Calculated properties

At the r2SCAN, harmonic level, tetragonal BaAu4Ga4 (space group I4/m) (element: Ba) shows a root-mean-square displacement of Ba along one axis at 298 K by r2SCAN of 0.157 Å.